Calculated properties

r²SCAN+rVV10 run on Q³ α-cristobalite SiO2(101) surface (4.9 SiOH nm⁻²), gain peak (mostly the antisymmetric C-H stretch of CH3 bonded to C) in the infrared difference spectrum (after less before, reacting groups only, field normal to the surface, 20 cm-1 line width) of the step O-SiMe3* + ZnEt2 → O-ZnEt* + SiMe3Et (earlier: SiMe3(NMe2) binds at O-H and loses NMe2 as HNMe2), 1.6 nm² cell (remark: such values missed their lab check in r2SCAN+rVV10; the product may have lower forms) finished: harmonic normal-mode frequency = 3060 cm-1